Simulation summary

## Pt2 Rh1 Zn1 (space group I4/mmm), neutral point defect Pt<sub>Zn</sub>, 32-atom cell
DFT-r2SCAN results
electronic density of states near the Fermi level (within about 0.4 eV): 0.779 states/eV per atom
spin polarisation near the Fermi level: 8.63 %
net spin magnetisation per cell: 9.924 Bohr magnetons
maximum local spin moment: 0.830 Bohr magnetons

## Se1 Te2 Zn3 (space group Cc), (010)-oriented surface, 6.3 Å film
HISS+SOC results
theoretical smallest direct gap: 2.804 eV